- Zr substituting for Ti in amorphous TiSi, site average: RPBE on r2SCAN geometries (remark: not checked against measurements; a learned potential made the glass; sites were chosen for an easy hop of the host's atom) dopant–vacancy pair binding energy, adjacent Ti vacancy, positive if attractive 0.18 eV, barrier to jump into a neighbouring Ti vacancy 0.95 eV, relative activation energy for vacancy hopping vs Ti (barrier difference less binding) -0.12 eV